DFT results

Formula & Symmetry & Theory & Valence-band spin-splitting energy [meV] & Spin-splitting energy ΔE (CB) [meV] \\
\hline
Li₃HF₂ & P3m1, trigonal & r2SCAN + SOC & 1 & 0.00 \\
K₃PO₄·7H₂O & P2₁, monoclinic & r2SCAN + SOC & 0.00 & 0.00 \\